Computed values

* Ti2ZrBa3O9 (P4mm), uniaxial strain ε = +0.5% along [001]: AM05 theoretical electronic band gap 1.80 eV